Simulation summary

| formula | case | theory | remark | energy of the conduction valley at 0.33 along Γ→Z above the CBM, undoped host [eV] | Δ(E_valley − E_CBM) on doping for the conduction valley at fraction 0.33 from Γ toward Z [eV] |
|---|---|---|---|---|---|
| P-4m2 Si3Ge with 7.5×10²⁰ Cd atoms/cm³ occupying 2.08% of the Si positions | ordered alloy, periodic array of neutral dopants, site beside 2 Si and 2 Ge, at the undoped r2SCAN lattice, site symmetry mm2, no spin-orbit coupling | LAK on r2SCAN geometries | not checked against measurements; another form is close in energy, and other methods may prefer it; its carriers are neither clearly free nor bound | 0.156 | 0.013 |
| Si3Ge:Tl (P-4m2, 12.5% of Ge sites, [Tl] = 1.5×10²¹ cm⁻³) | ordered alloy, periodic array of neutral dopants, at the undoped r2SCAN lattice, no spin-orbit coupling | HSE06 on r2SCAN geometries | not checked against measurements | 0.180 | 0.045 |
| P-4m2 Si3Ge with 1.9×10²⁰ Bi atoms/cm³ occupying 0.521% of the Si positions | ordered alloy, periodic array of neutral dopants, site beside 2 Si and 2 Ge, at the undoped r2SCAN lattice, site symmetry mm2, no spin-orbit coupling | DFT (r2SCAN) | not checked against measurements; another form is close in energy, and other methods may prefer it | 0.189 | -0.016 |